Calculated properties

compound, symmetry, system, functional, remark, ΔE_overall per atom removed [eV]
F-terminated α-Al2O3(0001) (10.2 F/nm²), -, "reaction Al* + 3 F* + 2 SiH4(g) → Al vacancy + AlH2F(g) + 2 SiH3F(g) at a top Al atom (originally bonded to 3 F and 3 O), in a rebuilt form of the surface, 1.37 nm² cell", HSE06-D3(BJ)//r2SCAN+rVV10, "r2SCAN+rVV10 missed its lab check on which materials etch; the starting site has a lower form; the surface has many rebuilt forms, and lower ones may exist", 5.65
α-AlF3(01-12) with a single AlF3 ad-unit, -, "reaction Al* + 3 F* + 2 Hacac(g) → AlF(acac)2(g) + 2 HF(g) at the added Al atom (originally bonded to 5 F), 1.92 nm² cell", HSE06-D3(BJ)//r2SCAN+rVV10, r2SCAN+rVV10 missed its lab check on which materials etch, 2.09
(100) facet of HfF4, -, "reaction Hf* + 4 F* + 4 Si(CH3)3(OCH3)(g) → Hf vacancy + Hf(OCH3)4(g) + 4 SiF(CH3)3(g) at a top Hf atom (originally bonded to 6 F), 1.52 nm² cell", r2SCAN+rVV10, this method missed its lab check on which materials etch, 3.34
LaF3(s), P-3c1, etch reaction LaF3(s) + 2 NH3(g) → LaF3(NH3)2(g), HSE06-D3(BJ)//r2SCAN+rVV10, only r2SCAN+rVV10 has a lab check's verdict, 2.64
(110) facet of ZnF2, -, "reaction Zn* + 2 F* + PMe3(g) → Zn vacancy + ZnF2(PMe3)(g) at a top Zn atom (originally bonded to 5 F), 1.65 nm² cell", RPBE//r2SCAN+rVV10, not checked against measurements, 1.11
"fluorinated monoclinic ZrO2(-111), with 18.0 F per nm²", -, "reaction Zr* + 4 F* + 3 H2(g) → Zr vacancy + ZrH3F(g) + 3 HF(g) at a top Zr atom (originally bonded to already come out onto the surface, 6.4 Å from its site, and has 6 F), in a rebuilt form of the surface, 1.33 nm² cell", rev-vdW-DF2//r2SCAN+rVV10, "r2SCAN+rVV10 missed its lab check on which materials etch; the surface has many rebuilt forms, and lower ones may exist; the surface is metastable, as it has a lower form", 9.01
ZnO(s), P63mc, etch reaction ZnO(s) + 2 Hacnac(g) → Zn(acnac)2(g) + H2O(g) (acnac = 4-iminopent-2-en-2-olate), ωB97M-V//r2SCAN+rVV10, only r2SCAN+rVV10 has a lab check's verdict, 0.42
CuCl2(001), -, "reaction Cu* + 2 Cl* + 2 Hdmae(g) → Cu vacancy + Cu(dmae)2(g) + 2 HCl(g) (dmae = 2-dimethylaminoethoxide) at a top Cu atom (originally bonded to 4 Cl), 1.67 nm² cell", HSE06-D3(BJ)//r2SCAN+rVV10, r2SCAN+rVV10 missed its lab check on which materials etch; a lower magnetic state may exist; its electronic state is in doubt, 3.81
"Cl-covered monoclinic HfO2(-111), 9.2 Cl atoms/nm²", -, "reaction Hf* + 4 Cl* + N2H4(g) → Hf vacancy + HfCl4(N2H4)(g) at a top Hf atom (originally bonded to 4 O and 3 Cl), 1.31 nm² cell", RPBE//r2SCAN+rVV10, not checked against measurements; includes the strain of a crowded layer; may include a rearrangement of the surface, -3.06
GaF3(01-12) surface at its five-coordinated site, -, "reaction Ga* + 3 F* + 3 CH4(g) → Ga vacancy + Ga(CH3)3(g) + 3 HF(g) at a top Ga atom (originally bonded to 5 F), 2.01 nm² cell", r2SCAN+rVV10, this method missed its lab check on which materials etch, 7.79
(10-10) facet of LaCl3, -, "reaction La* + 3 Cl* + CH4(g) → La vacancy + LaCl2(CH3)(g) + HCl(g) at a top La atom (originally bonded to 8 Cl), 1.96 nm² cell", RPBE//r2SCAN+rVV10, r2SCAN+rVV10 missed its lab check on which materials etch, 4.86
NiCl2(10-14), -, "reaction Ni* + 2 Cl* + 2 Htfac(g) → Ni vacancy + Ni(tfac)2(g) + 2 HCl(g) (tfac = trifluoroacetylacetonate) at a top Ni atom (originally bonded to 5 Cl), 1.44 nm² cell", rev-vdW-DF2//r2SCAN+rVV10, r2SCAN+rVV10 missed its lab check on which materials etch; another spin state is close in energy, 1.82